Calculated properties

Crystal; Functional; Areal energy density of the interface [J/m2]
Ta2B in contact with Ga2AsP(110); DFT-r2SCAN; 0.99
WIr3 in contact with 3C-SiC(110); DFT-r2SCAN; 2.05